First-principles data

Compound & Symmetry & Method & Density [g/cm³] & Energy above competing phases [meV/atom] & States at Fermi level [per eV per atom] \\
\hline
bismuth nickel oxide BiNi₃O₆ & Pc, #7 & r²SCAN+U+rVV10 & 7.74 & 100 & 0.21 \\